DFT results

r2SCAN+rVV10 predicts that SiH3(NiPr2)(ads) on clean Ti(0001) (molecular adsorption, coverage 0.84 nm⁻²) (remark: the slab's magnetism is unchecked; the slab's magnetism is probably much exaggerated; at best metastable, as a reacted form is lower in r2SCAN+rVV10) has a work function change on adsorption of -0.11 eV and a magnitude of the adsorbate's Hirshfeld spin moment of 0.47 μB.
r2SCAN on HSE06 geometries predicts that a pair made of a Li substitutional on Al and a Li substitutional on Al in wurtzite AlN (charge -1, spin 1/2, about C1 symmetry, nucleus: Al with 4 N at 1.86 to 1.95 Å, 1.95 Å from the atom with the most spin) (remark: the ground state is unsure; the isotropic part lacks core polarization) has an isotropic ²⁷Al hyperfine coupling a of -10.4 MHz and an axial ²⁷Al hyperfine coupling b (A∥ = a + 2b) of 1.59 MHz.
LAK on r2SCAN geometries gives an In atom (bonded to 5 O and 1 H; to 6 O without the defect; 2.19 Å from the defect) at an O vacancy holding two H (charge +2; as one H on metal and a hydroxyl; the missing O was bonded to 2 In and 2 Ga; nearest metals Ga at 1.9 Å, In at 2.2 Å, In at 2.3 Å, Ga at 3.3 Å and Ga at 3.5 Å) in amorphous In-Ga oxide (In:Ga = 2:1) (remark: such values missed their lab check, which had only other elements; a learned potential made the glass) a quadrupole coupling C_Q of ¹¹⁵In of 293 MHz.
r²SCAN predicts that an O atom (bonded to 1 Al at 1.82 Å and 2 Hf at 2.06 to 2.10 Å; bonded to the added Al; 1.8 Å into the monoclinic HfO2(001) from the electrode's outer plane) at Al on Ti's site (in the electrode's outer plane) in a stack of monoclinic HfO2(001) between Ti3AlC(001) electrodes (remark: one small model of the interface; the stack's own moments are left out) has a Bader charge of O (ground state) of -1.54 e and a gain of electrons on the atom with a core hole (in the bands within about 1 eV of the Fermi level) of -0.01.